| compound | space group | system | functional | remark | result |
|---|---|---|---|---|---|
| rhombohedral Ca₂PdSe | R3̄m | - | r²SCAN | - | ρ 4.265 g/cm³; mean nearest-neighbor separation 2.955 angstrom; lattice constant a 4.143 angstrom; lattice parameter c 20.87 angstrom; mean bond length between the Ca site and its 6 nearest neighbours 2.957 angstrom |
| monoclinic ordered LiGaSe₁.₅Te₀.₅ | C2 | - | r²SCAN | - | softest optical mode frequency at q = 0 (negative if unstable) 67.51 cm-1; average high-frequency dielectric constant 5.721; zero-frequency electronic refractive index (directional average) 2.392 |
| orthorhombic Ag₂Al | Cmmm | - | DFT-LDA | - | volume per atom 16 Å^3/atom |
| TiIrCu2 | P4/mmm | - | PET-OMat-S (machine-learned potential) | without LO-TO splitting | highest optical phonon frequency at Γ 255 cm-1 |
| orthorhombic mercuric fluoride (HgF₂) | Pnma | uniaxially strained by +3% along [100] | GGA-PBEsol | - | softest optical mode frequency at q = 0 (negative if unstable) 33.70 cm-1 |
| tetragonal ordered Si₀.₅Sn₀.₅ | P4̄m2 | - | SCAN | - | DOS within ~0.2 eV of EF 0.033 states/eV per atom |
| SnBiF5 | C2/c | - | r²SCAN | - | ΔEf -2.4 eV atom⁻¹ |
| monoclinic InGa₃NAs₃ | Pm | - | r²SCAN | without LO-TO splitting | highest optical phonon frequency at Γ 549 cm-1 |
| triclinic Cs₂Bi₂O₅ | P1 | - | GGA-PBEsol | - | average electron effective mass 2.32 m_0 |
| trigonal ordered Cd₀.₂₅Hg₀.₃₇₅Zn₀.₃₇₅S | P3m1 | - | r2SCAN+rVV10 | - | volume per atom 23 Å^3/atom |
| Ag2TiF6 | P-31m | - | HSE | - | softest optical mode frequency at q = 0 (negative if unstable) 18.23 cm-1 |
| trigonal Cd₂ZnSSe₂ | P3m1 | - | TM | doubtful: it includes the strain energy of another functional's geometry | ΔEf -0.6 eV atom⁻¹ |
| trigonal Cu₂ZrP₂ | P3̄m1 | - | vdW-DF3-opt1 | - | DOS within ~0.2 eV of EF 0.148 states/eV per atom |
| monoclinic PbSn₄O₉ | C2 | - | DFT-LDA | - | average electron effective mass 1.68 m_0 |
| trigonal ordered Rb₀.₅K₀.₅ZnP | P3̄m1 | - | r2SCAN+rVV10 | - | ΔEf -0.6 eV atom⁻¹ |
| tetragonal ordered CdSe₀.₂Te₀.₈ | I4̄ | - | Stillinger-Weber (force field) | - | softest optical mode frequency at q = 0 (negative if unstable) 73.22 cm-1 |
| hexagonal MnGaO₃ | P6₃/mmc | - | GGA-PBEsol | without LO-TO splitting | highest optical phonon frequency at Γ 652 cm-1 |
| cubic ordered Cd₀.₇₅Zn₀.₂₅O | P4̄3m | - | HSE | without LO-TO splitting | highest optical phonon frequency at Γ 510 cm-1 |
| CuSi2P3 | Imm2 | -3% biaxial strain in the (100) plane, other dimensions held | PET-OMAD-S (machine-learned potential) | - | E(ε) − E(0) 24.82 meV/atom; mean in-plane stress (negative in compression) -8.007 GPa |
| cubic PdCu₄Sn | F4̄3m | - | HSEsol | - | volume per atom 13 Å^3/atom |
| LaLu2Y3Bi6 | C2/m | - | MACE-MPA-0 (machine-learned potential) | - | bulk modulus 52 GPa |
| tetragonal LaIrSb₂ | P4/nmm | - | BEEF-vdW | - | DOS within ~0.2 eV of EF 0.658 states/eV per atom |
| tetragonal CsZnTlF₄ | I4mm | uniaxially strained by +1% along [001] | r²SCAN | - | lattice constant a 4.171 angstrom; lattice parameter c 14.77 angstrom; ρ 6.189 g/cm³; mean nearest-neighbor separation 2.260 angstrom; shortest bond length from Tl to its first coordination sphere 2.779 angstrom; maximum distance from Tl to its first-shell neighbors 2.950 angstrom |
| trigonal Rb₂NaAlF₆ | P3̄m1 | - | mBEEF | - | ΔEf -3.4 eV atom⁻¹ |
| BaAu2Si | Pmmn | - | mBEEF | - | computed bandgap energy 0.0 eV |
| tetragonal scheelite BVO | - | (001) plane strained biaxially by +2%, remaining dimensions unchanged | HSE | - | computed bandgap energy 3.4 eV |
| monoclinic ordered CdS₀.₈Se₀.₂ | Cm | [010] axis strained by +4.5%, remaining dimensions unchanged | HSE | - | mean nearest-neighbor separation 2.587 angstrom; shortest bond length from S to its first coordination sphere 2.573 angstrom; maximum distance from S to its first-shell neighbors 2.609 angstrom |
| Mg3ZnO4 | Pm-3m | at 15 GPa | PET-OMat-S+D3(BJ) (machine-learned potential) | - | volume per atom 9 Å^3/atom |
| monoclinic ordered Mg₀.₂Zn₀.₈S₀.₆Te₀.₄ | Cm | - | HISS+SOC | - | average electron effective mass 0.19 m_0 |
| orthorhombic ordered In₀.₂₅Al₀.₇₅P₀.₇₅As₀.₂₅ | Amm2 | - | r²SCAN | - | computed bandgap energy 1.2 eV |
| Li2RhO2F | P-3m1 | - | PET-OMat-S (machine-learned potential) | - | volume per atom 9 Å^3/atom |
| rhombohedral ordered Mg₀.₄Cd₀.₆S₀.₈Se₀.₂ | R3m | - | N12-SX | - | computed bandgap energy 2.3 eV |